Computed values

Calculations on a hydrogen interstitial neighboring a nitrogen interstitial (H_{i}–N_{i}) in baddeleyite-type HfO2 (lowest-energy configuration for each charge state) with DD-r2SCAN (remark: not checked against measurements) yield a minimum principal component of the elastic dipole tensor, charge state +2, Fermi level at the valence band maximum (positive for expansion) of 3.7 eV, an elastic dipole tensor, middle principal component, q = +2, EF at VBM, positive if the defect expands the lattice of 6.2 eV and a largest elastic dipole eigenvalue at charge +2, Fermi energy at the valence-band maximum (positive if the lattice expands) of 12.5 eV. Calculations on N on O's site in alpha-quartz SiO2 (P3221) (in its lowest form at each charge) with DD-r2SCAN (remark: the supercell may bias an open shell's anisotropy; not checked against measurements) yield a P_min (q = 0), lowest principal value of the elastic dipole tensor Pij (P > 0 for expansion) of -0.3 eV, an intermediate principal elastic dipole component, charge 0 (sign convention: positive = expansive) of 0.3 eV and an elastic dipole tensor, max. principal value (q = 0, > 0 for expansion) of 2.0 eV. Calculations on B on Ga's site next to interstitial H in zinc-blende GaAs (F-43m) (in its lowest form at each charge) with DFT-HSE06 yield a minimum principal component of the elastic dipole tensor, charge state -1, Fermi level at the valence band maximum (positive for expansion) of -9.1 eV, an elastic dipole tensor, middle principal component, q = -1, EF at VBM, positive if the defect expands the lattice of -9.1 eV and a largest elastic dipole eigenvalue at charge -1, Fermi energy at the valence-band maximum (positive if the lattice expands) of 0.5 eV. With DFT-r2SCAN, we obtain for a titanium interstitial (Ti_{i}) in beta-Si3N4 (lowest-energy configuration for each charge state) (remark: the supercell may bias an open shell's anisotropy; not checked against measurements) a minimum principal component of the elastic dipole tensor, charge state +1, Fermi level at the valence band maximum (positive for expansion) of 4.5 eV, an elastic dipole tensor, middle principal component, q = +1, EF at VBM, positive if the defect expands the lattice of 4.8 eV and a largest elastic dipole eigenvalue at charge +1, Fermi energy at the valence-band maximum (positive if the lattice expands) of 4.8 eV.